Calculated properties

crystal  symmetry  system  method  remark  result
F-43m AlAs with [Ge_As] = 1.4×10²¹ cm⁻³ (6.25% of As sites)  -  periodic dopants in charge state q = 0, undoped lattice parameters from r2SCAN, w/o SOC  DFT (r2SCAN)  the same calculation in HSE06 missed its lab check  theoretical change in the band gap on doping (between the host-like band edges) -0.203 eV
Ge(111), with one H on each top Ge atom  -  etch step (*Ge)2GeBr2 + Br2(g) → (*Ge)GeBr3 + *GeBr (Br2 breaking the Ge-Ge back bond; once the site has reacted with 1 HBr), 1.25 nm² cell  r2SCAN+rVV10  a ligand bridges two atoms, which the equation doesn't show; other bonds change too  zero-point correction to the reaction energy (from the separated reactants to the product) 0.00 eV
Ir(111) surface with a 1/4 ML (2×2) oxygen overlayer in fcc hollow sites  -  C atom (bonded to 3 H and C; one of 2 alike) of intact adsorbed HNEt2, adsorbed at an areal density of 0.98/nm²  RPBE ΔSCF on r2SCAN+rVV10 geometries  not checked against measurements  core-level C 1s binding-energy shift (relative to C bonded to 3 H and C in gaseous HNEt2, after adding the adsorbate-free surface's work function) -0.54 eV
amorphous HfO2 on monolayer MoS2  -  Hf atom (bonded to 5 O at 1.90 to 2.12 Å; 2.2 Å from the defect's centre; 5.2 Å into the amorphous HfO2 from the interface) at an O vacancy (charge +2; 3.1 Å into the amorphous HfO2 from the interface) in a stack  PBEsol ΔSCF on HSE06+D3(BJ) geometries  atoms' shifts narrowly missed their lab check; one small model of the interface; the frozen core made Hf's shifts 21% too large in test molecules  core-level Hf 4f binding-energy shift (relative to the same atom without the defect) 0.71 eV; initial-state part of the Hf 4f shift (relative to the same atom without the defect) 0.75 eV; final-state (screening) part of the Hf 4f shift (relative to the same atom without the defect) -0.04 eV
the aqueous cleavage of the Si-O bond of Si(OH)F2-OH by F⁻  -  3 further explicit waters, etchant at 1 mol/L, associative path  DLPNO-CCSD(T)/CBS//B3LYP-D4 plus ωB97M-V/SMD solvation  this method missed its lab check  Gibbs energy barrier at 25 °C (largest rise from the reactants or any minimum reached first) 86.2 kJ/mol; log10 of the Eyring rate per bond in s⁻¹ (25 °C, 1 mol/L of etchant) -2.3
gas-phase protonolysis TS for Hf(CH3O)3F + CH3OH → Hf(CH3O)4 + HF  -  on the S = 0 spin surface  ωB97X-D3(BJ)  -  H-F distance (forming bond) 1.06 Å; H-F Mayer bond order (forming bond) 0.64
RhCl(CO)2* → Rh(CO)2* + Cl* on Al/Rh-terminated RhAl(110) with 4.0 preadsorbed C2H5 per nm²  -  lateral cell area: 1.01 nm²  r2SCAN+rVV10//rev-vdW-DF2  the same calculation in rev-vdW-DF2 missed its lab check on clean surfaces' barriers  activation barrier from the adsorbed reactant 0.24 eV; energy of the transition state relative to the gas-phase reactant -3.28 eV
MgO  Fm-3m  B on Mg's site next to F on O's site, charge 0, Cs symmetry  DFT (r2SCAN)  -  mean distance from B to 2 O neighbours (for the defect's B) 1.466 Å; bond length F-Mg (the shortest at the defect) 1.852 Å; net spin moment 0 μB
rutile GeO2  P42/mnm  Mo on Ge's site, net spin 1 μB at charge +1 and 2 μB at charge 0  HISS  -  mass-weighted displacement ΔQ between the charge states (+1/0) 0.88 amu^½ Å; largest displacement of an atom between the charge states (+1/0) 0.06 Å
diffusion of the Si self-interstitial along the coincidence interface of Si-terminated NiSi2(111) with Ti-terminated TiN(111)  -  coincidence-site match of 7:12 surface cells, θ = 10.9°, TiN strain -2.8%, -2.8%  RPBE  the same calculation in r2SCAN missed its lab check; an idealized interface; a path might leave an antisite behind  migration barrier (along [-101]) 1.49 eV; migration barrier (along [1-21]) 1.49 eV
BN  #216  complex of a C-on-B substitution and a C-on-B substitution, charge +1, spin 1/2, about Cs symmetry, nucleus: B with 4 N at 1.54 to 1.60 Å, 2.55 Å from the atom with the most spin, mean of 2 alike  PBEsol on HSE06 geometries  -  isotropic ¹¹B hyperfine coupling a 4.38 MHz; axial ¹¹B hyperfine coupling b (A∥ = a + 2b) 1.10 MHz; quadrupole coupling eQVzz/h of ¹¹B 0.50 MHz; net spin on the atom (in its Voronoi cell) 0.010 electrons
oxygen vacancy near the interface of germanium (111) with GeO2  -  z = 3.6 Å into a-GeO2 (z = 0 at interface 1), bonding neighbors: 2 Ge  DFT (r2SCAN)  one site in one model; one charge is only metastable; the same calculation in HSE06 missed its lab check  transition level above valence band of Ge (0/-1) 1.18 eV; transition level above valence band of Ge (0/-2) 1.02 eV; transition level above valence band of Ge (-1/-2) 0.87 eV
bare (111)-oriented aluminum surface  -  ordered monolayer of the sulfonic acid C12H26O3S (R-SO3H → RSO3* + ½ H2, R = dodecyl), 3.63 molecules/nm², 1 per cell  BEEF-vdW on rev-vdW-DF2 geometries  not checked against measurements; a thicker slab binds a little more weakly  reaction energy per molecule (from the uncoated surface and the gas, negative if favourable) -2.85 eV
Sn-O hydrolysis step in acidic wet etching of SnO2 (modeled by the SnF3-OSn(OH)3 cluster) with aqueous H3O⁺  -  3 more waters included explicitly, 1 mol dm⁻³ etchant, proceeds by hydrolysis  ωB97M-V/C-PCM//B3LYP-D4  this method missed its lab check; includes the metal's uptake of water; the metal may hold too few waters; forms with a further bridge, which can be much lower, were left out  Gibbs energy of the reactant complex relative to the separated reactants (25 °C) -159.9 kJ/mol; Gibbs energy of the transition state relative to the separated reactants (Sn-O breaks and H transfer, 25 °C) -86.9 kJ/mol; Gibbs energy of the product complex relative to the separated reactants (25 °C) -115.7 kJ/mol
F-covered Nb(110) at a coverage of 9.8 F atoms/nm², starting from the clean surface  -  A = 0.92 nm² per surface cell  r2SCAN+rVV10  -  mean Bader charge (added F bonded to 3 Nb) -0.77 e; mean F-Nb bond length (added F bonded to 3 Nb) 2.238 Å
baddeleyite-type HfO2  -  complex of a Sn-on-Hf substitution and a C-on-O substitution, at the O site with 3 Hf neighbors (average distance 2.08 Å), spin moment 0 μB in the +2 charge state and 1 μB in the +1 charge state, with the +2 charge state in a metastable structure  DFT (r2SCAN)  a lower electronic state was found; one charge is never the lowest (negative U); such values missed their lab check  emission width at 0 K (electron capture at charge +2) 0.56 eV
Si(100)(2×1) with 0.5 ML OH and 0.5 ML H paired on each dimer, with OH confined to one side of the row  -  Hf atom (in a molecule with no bond to the surface; bonded to 3 N and 5 C) of intact adsorbed HfCp(NMe2)3, adsorbed at an areal density of 0.85/nm²  HSE06 ΔSCF on r2SCAN+rVV10 geometries  its lab check passed, but had no case like this; the surface is metastable, as it has a lower form; its calibration, in a metal, may not carry over; less sure for a transition metal in a compound  core-level Hf 4f7/2 binding energy (from the vacuum level of the adsorbate-free surface, calibrated to one measured line) 20.45 eV
aqueous cleavage of the Si-O bond of Si(OH)2-O in the ring Si(OH)2O(SiH2O) (a cluster model of strained SiO2) by HF2⁻ with NH4⁺  -  explicit solvation by 3 extra waters, 1 molar etchant in preassociated form, associative channel  ωB97M-V/SMD//B3LYP-D4  this method missed its lab check; the change with temperature is unreliable  Gibbs energy barrier at 80 °C (largest rise from the reactants or any minimum reached first) 33.5 kJ/mol; log10 of the Eyring rate per bond in s⁻¹ (80 °C, 1 mol/L of preassociated etchant) 7.9
a-GaZnO (Ga:Zn = 2:1)  -  nearest metal to an H on metal at interstitial H (charge -1)  HSE06 on r2SCAN geometries  such values missed their lab check; a learned potential made the glass; some sites include a lasting rearrangement of the glass; most sites probably have a lower form  size of the quadrupole coupling C_Q of ⁷¹Ga (highest of 24 sites where that is Ga) 36.9 MHz; scatter (1σ) of the size of the quadrupole coupling C_Q of ⁷¹Ga (over 24 sites where that is Ga) 8.6 MHz; size of the quadrupole coupling C_Q of ⁷¹Ga (mean over the 15 sites where it's bonded to 3 O and 1 H) 21.3 MHz; size of the quadrupole coupling C_Q of ⁷¹Ga (mean over the 8 sites where it's bonded to 4 O and 1 H) 23.0 MHz
Si2CN4  #41  Cu-on-C substitution  hybrid DFT (HSE06)  this method missed its lab check on levels  zero phonon line (hole capture at charge -2) 3.30 eV; relaxation energy (hole capture at charge -2) 0.90 eV; mean phonon energy (hole capture at charge -2) 79 meV; lower bound on the Huang Rhys factor (hole capture at charge -2) 11.5; classical barrier to nonradiative capture (hole capture at charge -2) 1.59 eV; emission peak if radiative (hole capture at charge -2) 2.40 eV
reaction Cu(hfac)2(g) + SiH4(g) → Cu(s) + SiH3OC(CF3)(CHC(CF3)(O))(g) + Hhfac(g)  -  Hhfac: hexafluoroacetylacetone (enol), hfac: hexafluoroacetylacetonate  ωB97M-V with measured sublimation enthalpies  this method missed its lab check  reaction enthalpy at 298 K -1.06 eV
glassy MgAl2O4  -  one H2O molecule, single-cell bottleneck, center-to-nearest-atom distance 1.65 Å in the pristine glass, closest approach 1.27 Å between H and O, evaluated at the transition state  r2SCAN+rVV10  a learned potential made the glass; bonds of the glass change; for the intact gas, which may also react with the glass; the gas reacts beyond the saddle  harmonic wavenumber of the guest with the glass held still (7th highest mode) 620 cm-1; harmonic wavenumber of the guest with the glass held still (8th highest mode) 420 cm-1
first transition state in the aqueous cleavage of the Ge-O bond of Ge(OH)F2-OSiH3 (a cluster model of SiGe's oxide) by HF  -  3 further explicit waters, etchant at 1 mol/L, associative path; at this point: Ge-F forms and 2 H transfers  B3LYP-D4/C-PCM  -  Ge-O distance (bond to the leaving group) 1.755 Å; magnitude of the imaginary frequency 116 cm-1; Ge-F distance (forming bond) 2.432 Å; angle between the forming bond and the bond to the leaving group 80 degrees
Ti2AlC  #194  In-on-C substitution  PBEsol on r2SCAN geometries  not checked against measurements  solution energy (against bulk In and diamond) 7.67 eV